[HSE06] monoclinic Sr3TaO6 (C2/m): computed band-gap energy = 0.00 eV